orthorhombic phosphorus trichloride (Pnma) by r2SCAN+D4 -> volume 28.3 Å^3/atom
trigonal AgCo3CrSe5 (P3m1) by r²SCAN -> volume 21.3 Å^3/atom